First-principles data

Nb₅ScTa₃ (Imm2) by LDA (remark: doubtful: it includes the strain energy of another functional's geometry) -> formation energy referenced to the I4/mmm phases of ScNb₈ and ScTa₈ 0.736 meV/atom